DFT results

Calculations on HfMn2Co4Si (#123) with PBEsol yield a phonon-limited resistivity at 300 K along the best direction of 28.74 μΩ cm.

Calculations on RbAsCl6 (#216) with r2SCAN yield an electronic permittivity by r2SCAN of 2.93.

Calculations on RbInSn3Ge2 (#36) with r2SCAN yield a density of 5.50 g/cm³, an energy above competing phases of 39 meV/atom and a cohesive energy of 3.10 eV/atom.

With r2SCAN, we obtain for ordered Ba0.5Ca0.5Si2 (#119) (spin-orbit: if heavy) a logarithmic mean energy of the phonons that couple in r2SCAN, with any correction for spin-orbit coupling of 19.8 meV, a London penetration depth without defects in r2SCAN, with any correction for spin-orbit coupling of 68 nm, a coherence length without defects in r2SCAN, with any correction for spin-orbit coupling of 876 nm and a product of λ and the phonons' mean square energy in r2SCAN, with any correction for spin-orbit coupling of 265 meV².